Simulation summary

orthorhombic Sc<sub>8</sub>C<sub>4</sub>S<sub>2</sub>TeSe (Imm2, orthorhombic)
functional: PET-OMAD-S (machine-learned potential)
shear modulus (Hill average): 81.85 GPa
Young's modulus (Hill average): 198.3 GPa
highest zone-centre vibration of the computed cell: 543.5 cm⁻¹
energy of mixing from Sc4C2SSe and Sc4C2STe in the P-6m2 structure: 11.29 meV/atom
Poisson's ratio (Hill average): 0.211
longitudinal speed of sound in a polycrystal: 7.088 km/s